AuAgBa2As2 (space group P-6m2) by DFT-PBEsol (remark: without LO-TO splitting) -> highest zone-center phonon frequency 171 cm⁻¹